Simulation summary

F atom adsorbed on the Mo(111) surface by r²SCAN+rVV10//rev-vdW-DF2 (remark: the same calculation in rev-vdW-DF2 missed its lab check on binding energies) → Gibbs free energy change on adsorption (harmonic) at 200 °C and 10 Pa -4.25 eV, Gibbs free energy change on adsorption (harmonic) at 300 °C and 10 Pa -4.05 eV, Gibbs free energy change on adsorption (harmonic) at 400 °C and 10 Pa -3.85 eV